Computed values

LaBi7Zn16V8O48 [#1] by HSE -> theoretical band-gap energy (incl. SOC) 4.01 eV